Computed values

[PBEsol] hydroxylated α-cristobalite SiO2(101) (single silanols, 4.9 OH/nm²), band of the bend of OH bonded to Si (one mode per cell) at the reacting site after the step La-O-H* + Hf(NMe2)4 → La-O-Hf(NMe2)3* + HNMe2 (earlier: LaCp3 binds at O-H and loses Cp as CpH, then H2O replaces the grafted group's Cp with OH, releasing CpH (twice)), computational cell 1.6 nm² in area (remark: not checked against measurements; another conformer than in r2SCAN+rVV10; other bonds also changed, which the equation doesn't show; the product may have lower forms): out-of-plane IR intensity per cell = 0.1 km/mol